clean GaN(000-1)-2×2 with Ga adatoms, neutral Mg atom on Ga's site, 1.05 nm² cell by rev-vdW-DF2//r2SCAN+rVV10 (remark: r2SCAN+rVV10 missed its lab check; may include the trapping of the dopant's carrier; the polar slab has an unscreened field) → segregation energy from the sixth atomic layer to an adatom's place (negative if favourable) -1.94 eV, segregation energy from the sixth atomic layer to the second atomic layer (negative if favourable) -1.18 eV, segregation energy from the sixth atomic layer to the fourth atomic layer (negative if favourable) -0.09 eV
CH₂CHCHCH₂/Ru(101̄1) adsorption system by rev-vdW-DF2 (remark: this method missed its lab check on binding energies) → harmonic free energy of adsorption at 10 Pa (200 °C) -1.45 eV, harmonic free energy of adsorption at 10 Pa (300 °C) -1.16 eV, harmonic free energy of adsorption at 10 Pa (400 °C) -0.87 eV
clean Si(001)-2×1, reaction SiH3Cl(g) → SiH2Cl* + H* (dissociative adsorption) at facing atoms of two dimer rows (bare Si and bare Si), 2.36 nm² cell by r2SCAN+rVV10 → change in the cell's outward dipole (at the transition state, from the surface before the step) 0.12 e Å, Hirshfeld charge of the reacting H atom (at the transition state) -0.07 e, change in the cell's outward dipole (with the products adsorbed, from the surface before the step) 0.37 e Å
wurtzite GaN with Sc on 16.7% of the cation sites, (0001) film at +2% biaxial strain, one quasi-random Ga40Sc8N48 cell by LDA (remark: not checked against measurements) → electromechanical coupling kt² 9.0 %
fluorine incorporated in place of oxygen in an amorphous oxide of In, Ga and Zn in the atomic ratio 10:1:1, oxygen position formerly bound to one gallium (1.84 Å) and two indium atoms (2.04, 2.14 Å) by r2SCAN (remark: a learned potential made the glass; not checked against measurements; one site in one model) → reaction energy of filling the O vacancy (negative if favourable) (from ½F2, charge 0 when empty and +1 when filled, Fermi level at the conduction band minimum) -4.40 eV, reaction energy of filling the O vacancy (negative if favourable) (from ½F2, charge +2 when empty and +1 when filled, Fermi level at the conduction band minimum) -4.00 eV
elementary step Al(CH₃)₃F* → Al(CH₃)₃* + F* at the Al/Ir-terminated (110) surface of IrAl by RPBE//rev-vdW-DF2 (remark: this method puts whole depositions too far uphill; a bond is so stretched that an adsorbate may be little more than its pieces) → reaction energy (each species adsorbed separately) 0.48 eV
cyclo[C(CH)CHCHCHCH] adsorbate on the Ni-terminated δ-Ni₂Si(100) facet (axes b < a < c) by rev-vdW-DF2 (remark: this method missed its lab check) → formation energy (against CH4(g) and H2(g)) 6.05 eV
the gas-phase dissociative electron attachment e⁻ + AlBr3(OMe2) → AlBr3⁻ + Me2O by B2GP-PLYP-D3(BJ)//ωB97X-D3(BJ) (remark: not checked against measurements) → thermochemical threshold energy at 0 K -0.12 eV
h-BN, P atom occupying a B lattice site, each chemical potential set to the energy per atom of the pure element by HSE06 (remark: not checked against measurements) → formation energy with Fermi level in mid gap 3.81 eV, most stable charge with Fermi level in mid gap 0.00 e, formation energy with Fermi level at valence band top (charge +2) 0.88 eV, formation energy with Fermi level at valence band top (charge +1) 2.21 eV, formation energy with Fermi level at valence band top (charge 0) 3.81 eV
O-deficient monoclinic ZrO₂ (P21/c) with 6.25% of O sites vacant and uncompensated, no external stress, supercell composition Zr₃₂O₆₀ by r2SCAN+rVV10 → mean Bader charge of Zr 2.53 e, mean Bader charge of O -1.35 e
Si2N2O (space group Cmc21), vacancy of Si, charge +1, spin 1/2, about C1 symmetry, nucleus: Si with 1 O at 1.62 Å and 3 N at 1.71 to 1.74 Å, 3.49 Å from the atom with the most spin by HSE06 (remark: the state is in doubt; the isotropic part lacks core polarization) → isotropic ²⁹Si hyperfine coupling a 7.16 MHz, axial ²⁹Si hyperfine coupling b (A∥ = a + 2b) -0.31 MHz
gas-phase dissociative electron attachment e⁻ + nPrNH2 → nPr + NH2⁻, parent molecule: propylamine by r2SCAN-D4//ωB97X-D3(BJ) (remark: not checked against measurements) → thermochemical threshold energy at 0 K 2.72 eV
gaseous CrOBr, name: bromooxochromium by ωB97M-V//ωB97X-D3(BJ) (remark: a ground state's spin is unsure; spin-contaminated) → change in the cation's energy on relaxing from the neutral's geometry -0.25 eV
vapor-phase conversion of RuCl₄ into RuH(NH₂)Cl₄ via NH₃ oxidative addition by ωB97X-D3(BJ) (remark: spin-contaminated; a species has a lower, rearranged form; a species is a high-lying triplet, not what would really form) → Hirshfeld charge on the Ru in the product 0.56 e
gas-phase dissociative electron attachment e⁻ + GeMe3(iPr) → GeMe2(iPr) + CH3⁻ by B2GP-PLYP-D3(BJ)//ωB97X-D3(BJ) (remark: not checked against measurements) → thermochemical threshold energy at 0 K 3.44 eV
Si(nPr)Cl3 adsorbed on amorphous HfO2 with 6.7 OH per nm², coverage 0.84 per nm², intact by rev-vdW-DF2//r2SCAN+rVV10 (remark: not checked against measurements; one small patch, and a learned potential made the glass; at best metastable, as a reacted form is lower in r2SCAN+rVV10) → adsorption energy (negative if bound) -0.81 eV
SiBr₂N(CH₃)₂(ads) → N(CH₃)₂(ads) + SiBr₂(ads) on Mo₃Si(110) with Si termination by harmonic transition-state theory on r2SCAN+rVV10//rev-vdW-DF2 (remark: the same calculation in rev-vdW-DF2 missed its lab check on barriers) → log10 of the forward rate constant in s⁻¹ (200 °C) 7.0, log10 of the forward rate constant in s⁻¹ (300 °C) 8.2, log10 of the forward rate constant in s⁻¹ (400 °C) 9.0, log10 of the backward rate constant in s⁻¹ (300 °C, per site at unit coverages) 10.4
elementary step CH₃CH(CH₃)NCCHN* → CH₃C(CH₃)NCCHN* + H* at the Co/Si-terminated (100) surface of CoSi by harmonic transition-state theory on optB88-vdW//rev-vdW-DF2 (remark: the same calculation in rev-vdW-DF2 missed its lab check on barriers) → log10 of the forward rate constant in s⁻¹ (200 °C) 1.9, log10 of the forward rate constant in s⁻¹ (300 °C) 3.7, log10 of the forward rate constant in s⁻¹ (400 °C) 5.1, log10 of the backward rate constant in s⁻¹ (300 °C, per site at unit coverages) 8.5
gas-phase reaction NiI2 + NH3 → NiI(NH2) + HI by PBE0-D3(BJ) → magnitude of the transition state's imaginary frequency 357 cm-1, N-H distance in the transition state (breaking bond) 1.986 Å, Ni-I distance in the transition state (breaking bond) 2.821 Å, I-H distance in the transition state (forming bond) 1.662 Å, Ni-N distance in the transition state (forming bond) 1.815 Å
amorphous In-Ga-Zn-O (In:Ga:Zn = 5:1:3), O atom (bonded to 3 In and 1 Zn; 2.75 Å from the defect) at an O vacancy holding two H (charge 0; as two H on metals; the missing O was bonded to 3 In and 1 Zn; nearest metals In at 2.0 Å, In at 2.5 Å, Zn at 2.5 Å, In at 2.7 Å and In at 2.8 Å) by r2SCAN (remark: not checked against measurements; a learned potential made the glass; includes a lasting rearrangement of the glass; with the core hole its sign may differ) → initial-state O 1s binding-energy shift (relative to its element's mean in the defect-free film) 0.16 eV, initial-state O 1s binding-energy shift (relative to the same atom without the defect) 0.28 eV
a single W adatom on bare ZrN(100), unreacted with the surface by PBEsol (remark: the same calculation in r2SCAN+rVV10 missed its lab check) → binding energy against the free atom (positive if bound) 4.79 eV
SiO₂ glass, reaction Si-O + H2 → Si-H + H-O of one molecule with one Si-O bond, at one 1.64 Å bond picked for a low product, with the attacked Si bonded to 4 O, and the leaving O to 2 Si at an angle of 157° to the bond, with the molecule beside it, before it reacts by r2SCAN+rVV10 (remark: a learned potential made the glass) → distance from the attacked Si to the leaving O 1.64 Å, distance from the attacked Si to the molecule's attacking H 2.85 Å, distance from the molecule's attacking H to the transferred H 0.74 Å, distance from the leaving O to the transferred H 3.17 Å
gas-phase reaction GeH2Br2 → GeHBr2 + H by PBE0-D3(BJ) → bond dissociation enthalpy at 298 K 314.8 kJ/mol, reaction entropy at 298 K and 1 bar 125 J/(mol K)
gaseous PH(SiH3), name: hydrido(silyl)phosphorus by ωB97M-V//ωB97X-D3(BJ) → P 3p share of the orbital emptied by vertical ionization 91 %, H 1s share of the orbital emptied by vertical ionization 8 %, root-mean-square radius of the orbital emptied by vertical ionization 1.6 Å